Simulation summary

| Compound | Space group | Case | Method | Defect formation enthalpy ΔHf [eV] |
|---|---|---|---|---|
| Y2ScZn | P4mm | neutral Sc vacancy (VSc), 32-atom cell, chemical potentials of the pure elements | DFT-PBEsol | 1.81 |